PBE+U gives GeZrO4 (Cmmm) a hole effective mass (harmonic mean over directions) of 1.751 m_e.
GLLB-SC predicts that orthorhombic ZnCdSeTe (Pmm2) ([010] axis strained uniaxially by +2%) has a hole effective mass (harmonic mean over directions) of 0.230 m_e.
AM05 gives orthorhombic Pb3SnTi2O9 (Cmmm) a hole effective mass (harmonic mean over directions) of 0.496 m_e.
LDA gives CaMgCl4 (P4/mmm) (remark: doubtful) a hole effective mass (harmonic mean over directions) of 0.871 m_e.
PBEsol predicts that rhombohedral ScGa3O6 (R3) (remark: doubtful) has a hole effective mass (harmonic mean over directions) of 2.268 m_e.
optB86b-vdW gives trigonal ZrSn3S4Se4 (P3m1) (ε_biax = +1.2% in the (0001) plane) (remark: doubtful: the gap is so narrow that the bands may be inverted) a hole effective mass (harmonic mean over directions) of 0.270 m_e.
LAK gives cubic Ca2AuN (Fm-3m) (at a pressure of 5 GPa) a hole effective mass (harmonic mean over directions) of 0.276 m_e.
PBEsol gives Sc2GaAlO6 (Cm) (remark: doubtful) a hole effective mass (harmonic mean over directions) of 1.759 m_e.
PBEsol predicts that orthorhombic GeTeO4 (Cmmm) has a hole effective mass (harmonic mean over directions) of 0.558 m_e.
LDA gives rhombohedral GeCdZn4O6 (R3) a hole effective mass (harmonic mean over directions) of 0.951 m_e.
PBE gives monoclinic Hf3Si3N8 (C2) (remark: doubtful) a hole effective mass (harmonic mean over directions) of 1.435 m_e.
r2SCAN predicts that cubic aluminum trifluoride (ε_biax = -2% in the (001) plane) (remark: doubtful) has a hole effective mass (harmonic mean over directions) of 2.474 m_e.
PBE predicts that monoclinic ordered Ga1.5Al0.5O3 (Cm) ([100] axis strained uniaxially by +1.2%) has a hole effective mass (harmonic mean over directions) of 3.304 m_e.
GLLB-SC predicts that Ge3SiO8 (C2) (+2% biaxial strain in the (001) plane, other dimensions held) has a hole effective mass (harmonic mean over directions) of 2.926 m_e.
MS2 predicts that high quartz (silicon dioxide) (remark: doubtful) has a hole effective mass (harmonic mean over directions) of 2.837 m_e.
MS2 predicts that tetragonal ScGaAlN3 (I4mm) (ε_biax = -3% in the (001) plane) has a hole effective mass (harmonic mean over directions) of 0.331 m_e, a strain-induced change in total energy of 26.75 meV/atom and a mean in-plane normal stress in the tension-positive convention of -15.02 GPa.
r2SCAN+D3(BJ) gives monoclinic Mg2GeSnO6 (Cc) (ε_biax = +0.5% in the (100) plane) a hole effective mass (harmonic mean over directions) of 4.737 m_e.
PBEsol predicts that trigonal ordered Mg0.25Zn0.75O (P3m1) (-1.5% (10-10) biaxial strain, out-of-plane dimension fixed) has a hole effective mass (harmonic mean over directions) of 0.696 m_e, a strain-induced change in total energy of 5.557 meV/atom and a mean in-plane normal stress in the tension-positive convention of -4.799 GPa.
PBE predicts that trigonal Sc2InN3 (P-3m1) has a hole effective mass (harmonic mean over directions) of 0.409 m_e.
r2SCAN gives monoclinic WAs2O7 (P21/c) a hole effective mass (harmonic mean over directions) of 1.918 m_e.
PBE predicts that KAu3S2 (C2/m) (-1.5% biaxial strain in the (001) plane) (remark: doubtful) has a hole effective mass (harmonic mean over directions) of 0.348 m_e.
PBE gives orthorhombic ordered Zr0.5Ti0.5O2 (Pmn21) (-1.5% (001) biaxial strain, out-of-plane dimension fixed) a hole effective mass (harmonic mean over directions) of 2.112 m_e, a strain-induced change in total energy of 8.570 meV/atom and a mean in-plane normal stress in the tension-positive convention of -7.481 GPa.
LDA gives Sr2ZrTiO6 (P4/mmm) (at 5 GPa) (remark: doubtful) a hole effective mass (harmonic mean over directions) of 1.195 m_e.
PBE predicts that SrCaTi2O6 (P4/mmm) (remark: doubtful) has a hole effective mass (harmonic mean over directions) of 1.183 m_e.
PBEsol predicts that tetragonal ordered Sn0.5Si0.5O2 (I-4) (ε_biax = -0.5% in the (110) plane) (remark: doubtful) has a hole effective mass (harmonic mean over directions) of 4.397 m_e.
PBEsol predicts that orthorhombic GeSi2O6 (C222) (remark: doubtful) has a hole effective mass (harmonic mean over directions) of 2.977 m_e.
PBE gives orthorhombic disodium molybdate (Cmcm) (at the lattice parameters of Na2CrO4) a hole effective mass (harmonic mean over directions) of 1.995 m_e.
r2SCAN gives monoclinic zirconium oxide ([010] axis strained uniaxially by +0.75%) (remark: doubtful) a hole effective mass (harmonic mean over directions) of 2.966 m_e.
PBEsol predicts that LiZn5O3F5 (R3m) (remark: doubtful) has a hole effective mass (harmonic mean over directions) of 1.394 m_e.
PBEsol predicts that tetragonal SBT (I4/mmm) (at a pressure of 2 GPa) has a hole effective mass (harmonic mean over directions) of 1.482 m_e.
PBE gives orthorhombic ZrP2S6 (Fdd2) (ε_biax = -1.2% in the (100) plane) a hole effective mass (harmonic mean over directions) of 1.532 m_e.
PBE predicts that rhombohedral Cd2HfSnO6 (R3) has a hole effective mass (harmonic mean over directions) of 2.502 m_e, a shear modulus (VRH average) of 72.60 GPa, a polycrystalline Young's modulus (Hill) of 189.2 GPa, an elastic constant C11 of 287.2 GPa and an elastic constant C12 of 134.2 GPa.